DFT results

Within r2SCAN+rVV10, the (101) facet of rubidium tetrathiotungstate (Rb₂WS₄) (Pnma, no. 62) (terminated by 2 S over Rb) is found to have an outward shift δz of outer S atoms with respect to mid-slab of -0.05 Å. The (10-11) facet of F4 La2 Te1 (R-3m, no. 166) (terminated by F over La) was studied in r²SCAN, where its outward shift δz of outer F atoms with respect to mid-slab equals -0.11 Å. Within r²SCAN, the (110) facet of gold (Au) (Im-3m, no. 229) (terminated by Au over Au) is found to have an outward shift δz of outer Au atoms with respect to mid-slab of -0.03 Å. The (001) surface of LaPdSn (Pnma) (ending in La over PdSn) was studied in r²SCAN, where its outward shift δz of outer La atoms with respect to mid-slab equals -0.36 Å. Within r2SCAN+rVV10, the (010) facet of copper hydroxyfluoride (Cu(OH)F) (P2₁/c, no. 14) (terminated by OH over CuF) is found to have an outward shift δz of outer H atoms with respect to mid-slab of -0.06 Å and an outward shift δz of outer O atoms with respect to mid-slab of -0.07 Å. Within r²SCAN, the (010) facet of Ag1 In2 La1 (Cmcm, no. 63) (terminated by La over 2 In) is found to have an outward shift δz of outer La atoms with respect to mid-slab of -0.12 Å. The (100) surface of BaBi2S4 (Cmcm) (ending in BaBi2S4 over BaBi2S4) was studied in r2SCAN+rVV10, where its outward shift δz of outer Ba atoms with respect to mid-slab equals 0.24 Å and its outward shift δz of outer Bi atoms with respect to mid-slab equals -0.19 Å. Within r²SCAN, the (001) facet of gallium (Ga) (Cmce, no. 64) (terminated by Ga over Ga) is found to have an outward shift δz of outer Ga atoms with respect to mid-slab of -0.49 Å. The (131) facet of Cu1 Pr1 Sn2 (Cmcm, no. 63) (terminated by Cu over Sn) was studied in r²SCAN, where its outward shift δz of outer Cu atoms with respect to mid-slab equals -0.53 Å. The (100) facet of Ca1 In1 (Pm-3m, no. 221) (terminated by half a plane of Ca over In) was studied in r²SCAN, where its outward shift δz of outer Ca atoms with respect to mid-slab equals 0.02 Å. The (010) facet of Mo1 O4 Ta1 (Cmmm, no. 65) (terminated by O over TaMoO₂) was studied in r2SCAN+U, where its outward shift δz of outer O atoms with respect to mid-slab equals -0.03 Å. The (010) facet of β-sodium aluminate (terminated by O over NaAl) was studied in r²SCAN, where its outward shift δz of outer O atoms with respect to mid-slab equals -0.05 Å. Within r²SCAN, the (001) facet of Eu1 Ni1 Si2 (Cmcm, no. 63) (terminated by Eu1 Ni1 Si2 over Eu1 Ni1 Si2) is found to have an outward shift δz of outer Si atoms with respect to mid-slab of -0.02 Å, an outward shift δz of outer Eu atoms with respect to mid-slab of 0.18 Å and an outward shift δz of outer Ni atoms with respect to mid-slab of -0.02 Å. Within r²SCAN, the (100) facet of N1 Zr2 (P4₂/mnm, no. 136) (terminated by Zr over N) is found to have an outward shift δz of outer Zr atoms with respect to mid-slab of -0.23 Å. The (0001) facet of Ga1 La1 Zn1 (P6₃/mmc, no. 194) (terminated by half a plane of La over ZnGa) was studied in r²SCAN, where its outward shift δz of outer La atoms with respect to mid-slab equals -0.34 Å. Within r²SCAN, the (10-11) facet of Ga2 La1 (P6/mmm, no. 191) (terminated by Ga over La) is found to have an outward shift δz of outer Ga atoms with respect to mid-slab of -0.20 Å. The (010) surface of Al2(SO4)(OH)3Cl·6H2O (C2/c) (ending in 2 H over 2 O) was studied in r2SCAN+rVV10, where its outward shift δz of outer H atoms with respect to mid-slab equals -0.04 Å. Within r²SCAN, the (20-1) facet of cuspidine-type La₄Ga₂O₉ (terminated by GaO₂ over La₄O₅) is found to have an outward shift δz of outer O atoms with respect to mid-slab of -0.16 Å. Within r2SCAN+rVV10, the (100) facet of Bi2 Pd2 Sr1 (P2₁/m, no. 11) (terminated by Bi over SrPdBi) is found to have an outward shift δz of outer Bi atoms with respect to mid-slab of 0.05 Å. The (110) facet of Al1 N4 Ta3 (Pm-3m, no. 221) (terminated by half a plane of Ta₂N₂ over AlTaN₂) was studied in r²SCAN, where its outward shift δz of outer Ta atoms with respect to mid-slab equals -0.36 Å and its outward shift δz of outer N atoms with respect to mid-slab equals -0.14 Å. The (111) facet of C1 Nd1 Rh3 (Pm-3m, no. 221) (terminated by half a plane of C over NdRh₃) was studied in r²SCAN, where its outward shift δz of outer C atoms with respect to mid-slab equals -0.42 Å. Within r²SCAN, the (100) facet of arsenopyrite-type RuSbS (terminated by S over Ru) is found to have an outward shift δz of outer S atoms with respect to mid-slab of -0.15 Å. The (110) facet of Au1 Ca1 (Cmcm, no. 63) (terminated by Au over Ca) was studied in r²SCAN, where its outward shift δz of outer Au atoms with respect to mid-slab equals -0.25 Å. Within r²SCAN, the (110) facet of trimolybdenum phosphide (Mo₃P) (I-42m, no. 121) (terminated by Mo over 2 Mo) is found to have an outward shift δz of outer Mo atoms with respect to mid-slab of -0.38 Å. The (100) facet of Al2 Hf1 O5 (Cmcm, no. 63) (terminated by Al2 Hf1 O5 over Al2 Hf1 O5) was studied in r²SCAN, where its outward shift δz of outer Al atoms with respect to mid-slab equals -0.15 Å and its outward shift δz of outer Hf atoms with respect to mid-slab equals 0.05 Å. Within r²SCAN, the (100) facet of Cu2 Ti3 Zr1 (P4mm, no. 99) (terminated by half a plane of Ti₂Cu over ZrTiCu) is found to have an outward shift δz of outer Ti atoms with respect to mid-slab of -0.16 Å and an outward shift δz of outer Cu atoms with respect to mid-slab of -0.24 Å. The (100) facet of Ca1 Cr1 Cu1 S3 (P2₁/m, no. 11) (terminated by Cu over S) was studied in r²SCAN, where its outward shift δz of outer Cu atoms with respect to mid-slab equals -0.21 Å. The (10-10) surface of BaAg2 (P6/mmm) (ending in Ag over Ba) was studied in r²SCAN, where its outward shift δz of outer Ag atoms with respect to mid-slab equals -0.07 Å. The (110) surface of LaPd (Cmcm) (ending in La over Pd) was studied in r²SCAN, where its outward shift δz of outer La atoms with respect to mid-slab equals -0.16 Å. Within r²SCAN, the (210) facet of B1 Ca3 N3 (P4/mmm, no. 123) (terminated by half a plane of Ca₂N over CaBN₂) is found to have an outward shift δz of outer Ca atoms with respect to mid-slab of 0.03 Å and an outward shift δz of outer N atoms with respect to mid-slab of -0.13 Å. Within r2SCAN+U, the (001) facet of orthorhombic Ni₄Nb₂O₉ (Pbcn, no. 60) (terminated by half a plane of Ni over O) is found to have an outward shift δz of outer Ni atoms with respect to mid-slab of -0.46 Å. Within r²SCAN, the (20-1) facet of Ge2 N2 Sr3 (P2₁/m, no. 11) (terminated by Sr over Sr and Ge) is found to have an outward shift δz of outer Sr atoms with respect to mid-slab of -0.06 Å.